DFT results

compound, space group, theory, bulk modulus [GPa], lab value
Nb7C3, P63, DFT (r2SCAN), 225, -
Hf3TaO, Pm-3m, DFT (r2SCAN), 169, -
36H-CSi, P3m1, DFT (r2SCAN), 228, CSi (phase not stated): bulk modulus 220 GPa (approximate)
Li3Zn2Be8B3O16, P-4, DFT (r2SCAN), 199, -
Al5HfNi3Ta3, Cm, DFT (r2SCAN), 177, -
Ba6O17Ti4Y2, P6_3/mmc, DFT (r2SCAN), 112, -
Fe4HfSb4Ti3, P-43m, DFT (r2SCAN), 107, -
Al2O6Te, P4_2/mnm, DFT (r2SCAN), 228, -
CsHf3N16ScZr8, P-3m1, DFT (r2SCAN), 55, -
CuInTiTe3, P21/m, DFT (r2SCAN), 32, -
TaCrBe, Imma, DFT (PBEsol), 213, -
Bi2Ca4O9, P6_3/m, DFT (r2SCAN), 87, -
CN3Sc4, P4/mmm, DFT (r2SCAN), 196, -
Ca3Hf2O7, Cmc2_1, DFT (r2SCAN), 150, -
Cd2GeN4Sn, I-4, DFT (r2SCAN), 146, -
TeZr8, P-6m2, DFT (r2SCAN), 97, -
Zr3NbN, Pm-3m, DFT (r2SCAN), 157, -
CoLaSi, P4/nmm, DFT (r2SCAN), 50, -
OTa3, C2/m, DFT (r2SCAN), 247, -
N3NiTa2, P6_3/mcm, DFT (r2SCAN), 313, -
B2 CoHf, -, DFT (r2SCAN), 151, -
N3NaSi2, P3_1, DFT (r2SCAN), 198, -
Na5Mg6Zn4Al5S20, I-4, DFT (r2SCAN), 56, -
Bi2Ca2O7, Fd-3m, DFT (r2SCAN), 119, -
Ga4O12Ti3, C2/m, DFT (r2SCAN), 185, -
KBeAs, C2/m, DFT (r2SCAN), 28, -
Ca2Mg2Hf3ZrO12, P41, DFT (r2SCAN), 184, -
InSnTe2Zr2, P-4m2, DFT (r2SCAN), 88, -
CuHf6Sn2, P-62m, r2SCAN+rVV10, 129, -
CuLaO3, Pbcm, r2SCAN+U, 126, -
InO6TeTl, P321, DFT (r2SCAN), 152, -
Ta6C2N, Pbcn, DFT (r2SCAN), 288, -